When a (100)-oriented MgZn2WN4 surface (I-42m) (4.7 Å film) is calculated with DFT (PBEsol), the E_surf is 2.14 J m⁻².

We ran DFT (PBEsol) on a (110)-oriented CrFe2Al surface (P4/mmm) (7.8 Å film) (remark: doubtful) and found that its E_surf is 2.74 J m⁻².

We ran DFT (PBEsol) on a (10-10)-oriented Mg3RhCu2In3 surface (P-62m) (19.7 Å film) and found that its E_surf is 0.94 J m⁻².

We ran DFT-LDA on a (100)-oriented Rh3Al surface (I4/mmm) (5.7 Å film) (remark: doubtful: it includes the strain energy of another functional's geometry) and found that its E_surf is 2.84 J m⁻².